crystal & symmetry & case & method & remark & result \\
\hline
Cd4Te6O13Cl6 & P-1 & - & r²SCAN+rVV10 & - & G 19 GPa; Young's modulus of elasticity 48 GPa \\
rhombohedral Gd1 O2 Sc1 & R$\bar{3}$m & - & hybrid DFT (HSE06) & - & calculated electronic band gap 0.6 eV \\
SrAcCrO4 & I4mm & - & hybrid DFT (HSE06) & - & calculated minimum direct band gap 4.01 eV; calculated E$_g$ (with SOC) 3.87 eV \\
triclinic Ge3 Si13 & P1 & O interstitial defect & DFT (r2SCAN) & with the framework broken & binding energy (BE) of one additional O atom 2.91 eV \\
rhombohedral Hf1 N2 Zr1 & R$\bar{3}$m & Zn interstitial defect & DFT (r2SCAN) & with one N atom pushed out of its site & voltage on addition of one Zn atom -3.90 V; relaxation volume of one Zn interstitial 24.0 Å3 \\
Ca5Sn3O & I4/mcm & (100) surface & DFT (r2SCAN) & - & surface energy σ 0.6 J/m^2 \\
orthorhombic Ca1 La1 Ni2 & Amm2 & (011)-oriented surface, slab: large & DFT (r2SCAN) & - & adsorption energy E$_{ads}$ of N at the r2SCAN level -1.97 eV; adsorption energy E$_{ads}$ of O at the r2SCAN level -2.42 eV; r2SCAN adsorption energy of N relative to that of O 0.451 eV \\
Tm2InTe & P4/mmm & - & r²SCAN+rVV10 & - & G 22 GPa; Young's modulus of elasticity 59 GPa \\
rhombohedral Ge1 Pt11 S24 & R$\bar{3}$ & - & rev-vdW-DF2 & - & theoretical density 7.44 g/cm³; formation energy with respect to competing phases 1 meV per atom \\
trigonal N2 Ti3 & P$\bar{3}$m1 & - & DFT (r2SCAN) & the magnetic order is undecided & net spin moment 0.1 μB per atom \\
orthorhombic Er1 Fe1 Ir1 & Imma & (013)-oriented surface & DFT (r2SCAN) & - & surface energy σ 2.0 J/m^2 \\
rhombohedral Gd1 Pt5 Sb1 & R$\bar{3}$ & - & DFT (r2SCAN) & - & V/N 18 A^3/atom \\
cubic Ag3 Nb1 Te4 & P$\bar{4}$3m & - & HSE06 with spin-orbit coupling & - & calculated electronic band gap 1.5 eV \\
orthorhombic Fe1 Sc1 Si1 & Pnma & without spin polarization & r²SCAN+rVV10 & - & enthalpy of formation -0.5 eV per atom \\
rhombohedral Cu1 Fe1 O3 & R$\bar{3}$ & (01$\bar{1}$5)-oriented surface & r²SCAN+U & - & surface energy σ 1.4 J/m^2 \\
monoclinic Cd2 Hg1 Te3 & Cc & - & HSE06 with spin-orbit coupling where it matters, averaged at 300 K, over all directions & - & avg. m$_h$* at the HSE06 level 0.48 m_0 \\